Computed values

Task: estimate the DFT-r2SCAN result for Ac₂(CN₂)NI (Cmmm, no. 65).
Answer: volume 22 Å³ per atom

Task: estimate the DFT-r2SCAN result for MgNiRh₂N (P4/mmm, no. 123).
Answer: interband ε2 (0.5 eV) 62, interband ε2 (0.75 eV) 57, interband ε2 (1 eV) 37, interband ε2 (1.25 eV) 32, interband ε2 (1.5 eV) 29 and interband ε2 (2 eV) 15

Task: estimate the DFT-r2SCAN result for MgZr₂Ir₃ (P4/mmm, no. 123).
Answer: absorption of a small sphere in water (400 to 700 nm) 14 μm²/μm³ and absorption of a small sphere in water (700 to 1350 nm) 5.1 μm²/μm³

Task: estimate the DFT-r2SCAN result for Sr₄Ge₅Si₂ (P2/m, no. 10).
Answer: mean Bader charge (Sr) 1.35 e, mean Bader charge (Ge) -0.83 e and mean Bader charge (Si) -0.62 e

Task: estimate the DFT-r2SCAN result for YPd₅Si₂ (Immm, no. 71).
Answer: volume 16 Å³ per atom

Q: What does DFT-r2SCAN give for Mg3IrCu2 (P-3m1)?
A: The states at Fermi level with spin-orbit coupling is 0.29 per eV per atom and the cohesive energy with spin-orbit coupling is 3.40 eV/atom.

Q: What does DFT-r2SCAN give for La2Rh4Sb3As (P-4m2)?
A: The states at Fermi level with spin-orbit coupling is 0.55 per eV per atom.

Task: estimate the DFT-r2SCAN result for KSbBrF₃ (P1̄, no. 2).
Answer: electron density of states mass 0.95 m_e, effective density of conduction states at 300 K 2.3e+19 per cm³, distance to the next conduction band 0.57 eV, hole mass 4.5 m_e, hole density of states mass 8.8 m_e and effective density of valence states at 300 K 6.6e+20 per cm³